{"formula": "WF adsorbate on a tetragonal WSi₂(112) slab with Si termination and a pre-existing F adlayer of 14.5 atoms nm⁻²", "case": "surface cell area 1.24 nm²", "xc": "rev-vdW-DF2", "remark": "the surface itself rearranges; the layer rearranges into a lower form than its reference; an adsorbed state may be short-lived; the layer has a lower arrangement that the search missed; may include a further rebuilding of the surface", "shortest W-Si distance (adsorbate W, surface Si) [Å]": 2.42, "shortest bond from adsorbate W to surface W [Å]": 3.19, "W–F bond distance in the adsorbate [Å]": 1.84}
{"formula": "pristine rutile TiO₂(110)", "case": "F atom (in F4Mo; bonded to Mo; F-Mo 1.85 Å; one of 2 alike) of reacted MoF6 (split into F4MoO (with O from the slab, on O and Ti) and 2 × F (on Ti)), areal coverage of 0.87 per square nanometer", "xc": "PBEsol ΔSCF on r2SCAN+rVV10 geometries", "remark": "not checked against measurements; other products may be lower", "F 1s binding energy shift relative to F bonded to Mo in gas-phase MoF₆ [eV]": -3.00}
{"formula": "barium-doped Hf₀.₇₅Zr₀.₂₅O₂ in the polar Pca2_1 phase, Ba on 3.12% of cation sites with compensating V_O on 1.56% of O sites", "case": "fully relaxed, one Hf₂₃Zr₈BaO₆₃ SQS, uniform switching through the tetragonal P4_2/nmc structure", "xc": "HSE06 on r2SCAN+rVV10 geometries", "calculated band gap Eg (at the transition state) [eV]": 5.38}
{"formula": "corundum (aluminum(III) oxide)", "case": "Ca–Cl defect pair (Ca_Al–Cl_O), charge +1, spin 1/2, about C1 symmetry, nucleus: O with 4 Al at 1.87 to 2.22 Å and 1 O at 2.09 Å, with the most spin", "xc": "HSE06", "PAW-sphere p spin population of the atom [electrons]": 0.447}